DFT results

chalcopyrite CuGaTe2 (110); DFT-r2SCAN (remark: on (110), C next to Ga, H to Te); r2SCAN energy of CH4 fragments coadsorbed on neighboring sites 0.63 eV
rhombohedral Al2CuY (0001) in R-3m; DFT-r2SCAN (remark: on (0001), nearest to Cu and Y); r2SCAN energy of CH4 fragments coadsorbed on neighboring sites -0.28 eV
orthorhombic YbZn2 (011) in Imma; DFT-r2SCAN (remark: on (011), next to Yb and Zn); r2SCAN energy of CH4 fragments coadsorbed on neighboring sites 0.45 eV
AgZn2InPo4 in I-42m, (110) surface; DFT-r2SCAN (remark: on the ZnPo side of (110), C next to Zn, H to Po); r2SCAN energy of CH4 fragments coadsorbed on neighboring sites 1.56 eV
tetragonal Ag3Ga2InSe6 (110) in I-4; DFT-r2SCAN (remark: on the Ag3In2GaSe6 side of (110), C next to Ga, H to Se); r2SCAN energy of CH4 fragments coadsorbed on neighboring sites 0.65 eV
tetragonal Pd2Ta5 (001) in I4/mmm; DFT-r2SCAN (remark: on (001), C next to Pd, H to Pd and Ta); r2SCAN energy of CH4 fragments coadsorbed on neighboring sites 0.52 eV
tetragonal ordered BeTe0.75Se0.25 (114) in P-4m2; DFT-r2SCAN (remark: on (114), C next to Be, H to Te); r2SCAN energy of CH4 fragments coadsorbed on neighboring sites 1.45 eV
orthorhombic NiYZn (210) in Pnma; DFT-r2SCAN (remark: on (210), next to Ni and Y); r2SCAN energy of CH4 fragments coadsorbed on neighboring sites -0.66 eV
monoclinic Fe5Ni7 (312) in C2/m; DFT-r2SCAN (remark: on (312), next to Fe and Ni); r2SCAN energy of CH4 fragments coadsorbed on neighboring sites 0.31 eV
orthorhombic AgInSeTe (012) in I212121; DFT-r2SCAN (remark: on (012), C next to In, H to Se); r2SCAN energy of CH4 fragments coadsorbed on neighboring sites 0.51 eV
tetragonal In2SSe2 (110) in I41md; DFT-r2SCAN (remark: on (110), C next to In, H to S); r2SCAN energy of CH4 fragments coadsorbed on neighboring sites 0.04 eV
cubic Mg3NZn (100) in Pm-3m; DFT-r2SCAN (remark: on the Mg2N side of (100), C next to Mg, H to N); r2SCAN energy of CH4 fragments coadsorbed on neighboring sites 0.12 eV
tetragonal Al2Cr3Mn (001) in P4mm; DFT-r2SCAN (remark: on the Cr side of (001), next to Cr); r2SCAN energy of CH4 fragments coadsorbed on neighboring sites 0.26 eV
monoclinic Ga4Ti3 (11-3) in P2/m; DFT-r2SCAN (remark: on (11−3), C next to Ti, H to Ga and Ti); r2SCAN energy of CH4 fragments coadsorbed on neighboring sites -0.03 eV
chalcopyrite InLiTe2 (110) in I-42d; DFT-r2SCAN (remark: on (110), nearest to In and Te); r2SCAN energy of CH4 fragments coadsorbed on neighboring sites 1.00 eV
rhombohedral Co2Ga4Mn (01-15) in R-3m; DFT-r2SCAN (remark: on (01−15), C next to Ga, H to Co and Mn); r2SCAN energy of CH4 fragments coadsorbed on neighboring sites 0.46 eV
orthorhombic Cs2MnTe2 (010) in Ibam; DFT-r2SCAN (remark: on (010), C next to Cs, H to Te); r2SCAN energy of CH4 fragments coadsorbed on neighboring sites 3.25 eV
α′-Ga2S3 (010) in Cc; DFT-r2SCAN (remark: on (010), C next to Ga, H to S); r2SCAN energy of CH4 fragments coadsorbed on neighboring sites 0.64 eV